Calculated properties

At the DFT (r2SCAN) level, P at the Σ5 symmetric tilt GB in bcc Mo with boundary plane (310) and tilt axis [001] (interstitial, 1.27 solute atoms/nm²) shows a shortest P-Mo distance of 2.36 Å, a Bader charge of the P solute of -1.28 e and an expansion normal to the boundary, relative to the clean one of 0.13 Å.